{"formula": "clean CaO(100)", "case": "reaction CaCl2(py)* + 2 H* (on O) → Ca vacancy holding 2 H + CaCl2(py)(g) (py = pyridine) at a top Ca atom (originally bonded to 5 O), 1.37 nm² cell", "xc": "RPBE//r2SCAN+rVV10", "remark": "not checked against measurements; a state may be metastable", "etch product desorption energy [eV]": 2.18}
{"formula": "α-cristobalite SiO2(101) with 4.9 single silanols per nm²", "case": "band of the Si-O stretch of OH bonded to Si (2 modes per cell) at the reacting site after the step Ge-O-H* + Hf(NMe2)4 → Ge-O-Hf(NMe2)3* + HNMe2 (earlier: GeCl4 binds at O-H and loses Cl as HCl, then H2O replaces the grafted group's Cl with OH, releasing HCl (three times)), 1.6 nm² cell", "xc": "PBEsol", "remark": "such values missed their lab check in r2SCAN+rVV10; the product may have lower forms", "intensity-weighted band centre (harmonic) [cm-1]": 934}
{"formula": "amorphous In-Ga-Zn oxide (In:Ga:Zn = 1:4:1)", "case": "Ga atom (bonded to 4 O at 1.81 to 1.87 Å) (the highest in coupling of 3 such), defect-free, quenched sample 6", "xc": "LAK on r2SCAN geometries", "remark": "such values missed their lab check; a learned potential made the glass", "⁷¹Ga QCC (C_Q) [MHz]": -7.2}
{"formula": "amorphous ternary oxide containing indium and zinc in a mole ratio of 1 to 5", "case": "Zn atom (bonded to 4 O; 3.58 Å from the defect) at an O vacancy holding one H (charge -1; as H on metal; the missing O was bonded to 1 In and 3 Zn; nearest metals Zn at 1.6 Å, Zn at 1.9 Å, In at 2.1 Å, Zn at 2.5 Å and Zn at 3.1 Å)", "xc": "r2SCAN", "remark": "such values missed their lab check; a learned potential made the glass; it may ionize in a larger cell; metals trap two of the electrons, and in HSE06 such forms are almost never as stable as charge +1", "⁶⁷Zn quadrupole coupling constant (C_Q) [MHz]": -16.3, "EFG asymmetry parameter η": 0.86}
{"formula": "reaction Ir(MeCp)(cod)(g) + 9/2 CH3CH(CH3)OH(g) → Ir(s) + 9/2 CH3C(CH2)OH(g) + 7 C2H4(g)", "case": "cod: 1,5-cyclooctadiene", "xc": "CCSD(T) with measured sublimation enthalpies", "reaction enthalpy at 298 K [eV]": 7.09}
{"formula": "amorphous InGaZnO4 generated with a cooling rate of 270 K/ps", "case": "In atom (neighbours O at 2.03, 2.11, 2.14, 2.20 and 2.22 Å; nearest metal In at 3.19 Å; 4.32 Å from the defect) at an O vacancy with one H 3.0 Å away (charge 0; as H on metal; the missing O was bonded to 1 In, 1 Ga and 1 Zn; the metals nearest to the vacant site are Zn at 1.7 Å, In at 2.1 Å, Ga at 2.5 Å, Zn at 3.2 Å and Zn at 3.5 Å)", "xc": "r2SCAN", "remark": "a learned potential made the glass; this form is never the stable one in HSE06", "integrated s spin density within the atom's PAW sphere [electrons]": 0.002, "on-site p spin magnetisation within the PAW radius [electrons]": 0.001, "d contribution to the atomic spin moment inside the PAW sphere [electrons]": 0.001}
{"formula": "titanium diboride (TiB2)", "sg": "P6/mmm", "case": "Zn_{i} defect", "xc": "optB86b-vdW on r2SCAN geometries", "remark": "not checked against measurements; may not be converged with the cell's size; it pushes an atom of B off its site", "solution energy of Zn relative to bulk Zn [eV]": 8.76}
{"formula": "clean W(110) surface after addition of 1.2 O/nm²", "case": "recoil ejection of WO from the surface, kick along the outward normal to the group WO as a whole with ligands that it shared with its neighbours, which has 10 W-W and 2 O-W bonds to the surface and whose W lies 1.16 Å below the highest atom, 0.85 nm² cell at 0 K, one trajectory after a recoil of 11.56 eV", "xc": "r2SCAN molecular dynamics", "ΔPE at 192.46 fs [eV]": 10.22, "ΔPE at 267.45 fs [eV]": 10.42, "ΔPE at 366.45 fs [eV]": 10.38}
{"formula": "wurtzite beryllium oxide", "case": "Fe_{i} defect, with the pure elements as reservoirs", "xc": "r2SCAN with HSE06 band edges", "remark": "a lower state may be missing; not checked against measurements", "defect formation energy at mid-gap [eV]": 9.10, "lowest-formation-energy charge state at midgap [e]": 1}
{"formula": "amorphous indium gallium zinc oxide with an atomic ratio of In:Ga:Zn = 2:1:2", "case": "In atom (bonded to 6 O; 3.55 Å from the defect) at interstitial H (charge -1; as H on metal; nearest metals Zn at 1.6 Å, In at 1.9 Å, Ga at 3.4 Å, Zn at 3.5 Å and Zn at 3.5 Å)", "xc": "LAK on r2SCAN geometries", "remark": "such values missed their lab check, which had only other elements; a learned potential made the glass; usually not the lowest form at this charge", "¹¹⁵In quadrupole coupling C_Q (eQV_zz/h) [MHz]": -293}
{"formula": "missing Al atom near the interface of an Al2O3 film on Al0.25Ga0.75N(0001)", "case": "4.1 Å into the Al0.25Ga0.75N from interface 2, the N face, (000-1), of Al0.25Ga0.75N against Al2O3, at a site bonded to 4 N", "xc": "HSE06", "remark": "one site in one model; this method missed its lab check", "vertical charge transition level above the Al0.25Ga0.75N VBM (charge 0 → -1) [eV]": 2.06, "energy gained by relaxing the defect in charge state -1 from the geometry of charge state 0 [eV]": 0.57, "vertical charge transition level above the Al0.25Ga0.75N VBM (charge -1 → 0) [eV]": 0.92, "energy gained by relaxing the defect in charge state 0 from the geometry of charge state -1 [eV]": 0.57, "ΔQ (0/-1) [amu^½ Å]": 1.5}
{"formula": "the gas-phase ion-pair formation e⁻ + W(CO)4(thf) → W(CO)3(thf)⁻ + CO⁺ + e⁻", "case": "thf: tetrahydrofuran", "xc": "B2GP-PLYP-D3(BJ)//ωB97X-D3(BJ)", "remark": "not checked against measurements", "0 K thermochemical threshold energy [eV]": 15.08}
{"formula": "AlInP2", "sg": "P-4m2", "case": "Mo_{Al} defect", "xc": "r2SCAN with HSE06 band edges", "remark": "less sure for a partly filled d or f shell", "trap level Et − Ev (+1/0) [eV]": 1.24, "donor ionization energy (+1/0) [eV]": 1.02, "acceptor ionization energy (0/-1) [eV]": 1.72, "trap depth Ec − Et (0/-1) [eV]": 0.55}
{"formula": "amorphous indium gallium zinc oxide with an atomic ratio of In:Ga:Zn = 1:2:1", "case": "O atom (bonded to 3 Ga; 3.87 Å from the defect) at an O vacancy (charge 0; the missing O was bonded to 1 In, 1 Ga and 1 Zn; nearest metals Ga at 1.7 Å, In at 1.8 Å, Zn at 1.9 Å, Ga at 3.7 Å and In at 4.0 Å)", "xc": "r2SCAN", "remark": "not checked against measurements; a learned potential made the glass; with the core hole its sign may differ", "O 1s BE shift (initial state only) vs. mean O BE of the defect-free film [eV]": 0.19, "change in the atom's initial-state O 1s binding energy on introducing the defect [eV]": 0.02}
{"formula": "pristine Mo(110)", "case": "band of the antisymmetric C-H stretch of CH3 bonded to Al (2 modes per cell) at the reacting site after the step AlHMe2 → AlMe2* + H*, 1.1 nm² cell", "xc": "PBEsol", "remark": "the product may have lower forms", "d_avg of the bonds involved in the stretching mode [angstrom]": 1.103}
{"formula": "zinc-blende ZnSe", "sg": "F-43m", "case": "As on Se's site, net spin 1 μB at charge 0 and 0 μB at charge -1", "xc": "r2SCAN + one-dimensional multiphonon theory with HSE06 coupling", "remark": "from an extrapolated curve; near or past the s-wave limit, so it only shows fast capture; such values missed their lab check badly, and real capture can be far faster", "direct nonradiative multiphonon hole capture cross section at T = 300 K, initial charge state -1 [cm²]": 3.3e-13}
{"formula": "Ag in hcp Ru at the symmetric tilt grain boundary with boundary plane (11-22) and rotation axis [1-100]", "case": "one solute atom per 0.95 nm²", "xc": "PBEsol", "remark": "only its sign in r2SCAN was checked against measurements", "free-surface minus interface segregation energy per solute atom (Rice-Wang, negative = embrittling), with the solute at its as-cleaved surface site [eV]": -1.69}
{"formula": "clean GaAs(110)", "case": "surface Ga atom (bonded to 2 As, and to F and N of the adsorbate; 0.2 Å below the adsorbate-free surface's top heavy atom) beside reacted NF3 (split into FN (on As and Ga) and 2 × F (on Ga)), coverage 0.74 per nm²", "xc": "PBEsol ΔSCF on r2SCAN+rVV10 geometries", "remark": "its lab check passed, but had no case like this; other products may be lower", "EB(Ga 2p3/2) − EB(substrate Ga 2p3/2) [eV]": -0.09}
{"formula": "β-Si3N4(0001) with 6.0 NH2 and 6.0 NH per nm²", "case": "reaction Ga-N-H* + AlMe3 → Ga-N-AlMe2* + CH4 (next cycle's ligand exchange; following N-H* + GaMe3 → N-GaMe2* + CH4 and then N-GaMe2* + NH3 → N-GaMe(NH2)* + CH4 and then N-GaMe(NH2)* + NH3 → N-Ga(NH2)2* + CH4; the grafted Ga is bonded to one N and one NH2 of the surface), 1.50 nm² cell", "xc": "rev-vdW-DF2//r2SCAN+rVV10", "remark": "not checked against measurements", "E(pre-reaction complex) − E(surface) − E(gas-phase reactant) [eV]": -1.67, "final-state energy with the by-product desorbed, referenced to the isolated reactants [eV]": -1.24, "E(separated products) − E(separated reactants) at the best site found [eV]": -1.91, "reaction energy from isolated reactants to adsorbed products (before desorption) [eV]": -1.34, "desorption energy of the gas-phase product [eV]": 0.10}
{"formula": "O vacancy–N complex in the interface region of SiO2 on Si(001), model no. 3", "case": "0.3 Å into the Si from interface 1", "xc": "HSE06", "remark": "one site in one model", "net spin magnetic moment in charge state 0 [Bohr magnetons]": 1, "N–Si bond length, the shortest bond of the N atom, in charge state 0 [angstrom]": 1.638, "q_IAO(N), charge state 0 [e]": -0.97, "highest Hirshfeld atomic spin density, on N, q = 0 [Bohr magnetons]": 0.30}
{"formula": "diffusion of the pair of substitutional Ru and a vacancy on Rh sites along the Σ5 (310)[001] symmetric tilt grain boundary in CsCl-type RhAl", "xc": "PBEsol", "remark": "not checked against measurements", "E_seg relative to the same defect in bulk RhAl (negative = bound) [eV]": -0.18}
{"formula": "amorphous In-Zn oxide (In:Zn = 1:3)", "case": "Zn atom (neighbours O at 1.92, 2.02 and 2.03 Å; H at 1.64 Å; nearest metal Zn at 2.74 Å; 1.64 Å from the defect) at interstitial H (charge -1; as H on metal; nearest metals Zn at 1.6 Å, Zn at 1.7 Å, Zn at 2.7 Å, In at 2.9 Å and Zn at 3.2 Å)", "xc": "HSE06 on r2SCAN geometries", "remark": "such values missed their lab check; a learned potential made the glass; usually not the lowest form at this charge; includes a lasting rearrangement of the glass", "⁶⁷Zn quadrupole coupling constant (C_Q) [MHz]": 23.2, "EFG asymmetry parameter η": 0.65}
{"formula": "PbF2 (β polymorph), (111) surface", "case": "reaction Pb* + 2 F* + NH3(g) → Pb vacancy + PbF2(NH3)(g) at a top Pb atom (originally bonded to 7 F), 1.35 nm² cell", "xc": "RPBE//r2SCAN+rVV10", "remark": "not checked against measurements; the vacancy's form may be peculiar to r2SCAN+rVV10", "overall reaction energy per atom removed [eV]": 2.30}
{"formula": "4H-silicon carbide", "case": "Vac_{Si}–Mg_{Si} center, on the quasi-cubic site of Si and the quasi-cubic site of Si, net spin 1 μB at charge -1 and 2 μB at charge -2, in a metastable form at charge -2", "xc": "HSE06", "remark": "the same atoms are lower as another defect; may be a broken-symmetry spin state; the spin is unsure; the pair isn't bound at some charges; from an extrapolated curve; such barriers missed their lab check, and real ones can be far lower", "classical h⁺ capture barrier (CCD curve crossing, q_initial = -2) [eV]": 1.02}